Computed values

According to r²SCAN+rVV10, a body-centered tetragonal In(001)/perovskite Ti3AlC(100) stack has an interface separation energy of 2.08 J/m2, a shortest interatomic distance across the interface of 2.90 angstrom and an interfacial contact potential of 0.328 eV.
According to r²SCAN+rVV10, a rhombohedral Ga2O3(0001)/orthorhombic LiB3O5(210) stack has an interface separation energy of 1.11 J/m2, a shortest interatomic distance across the interface of 1.51 angstrom and an interface dipole Δ of -0.206 eV.
At the r²SCAN+rVV10 level, an orthorhombic ScAlN2(100) [wurtzite (11-20)]/enargite Cu3AsS4(110) stack shows an interface separation energy of 1.23 J/m2, a shortest interatomic distance across the interface of 1.94 angstrom and an interface dipole Δ of -0.221 eV.
According to r²SCAN+rVV10, a Heusler Co2MnGe(100)/orthorhombic CaZrO3(010) stack (remark: this method failed a lab check: work of separation) has an interface separation energy of 2.20 J/m2.